{"compound": "SrIrCuZn", "space_group": "R3m", "system": "(11-20) surface, 4.3 Å film", "method": "optB88-vdW", "density of states within about 0.2 eV of the Fermi level [states/eV per atom]": 0.533}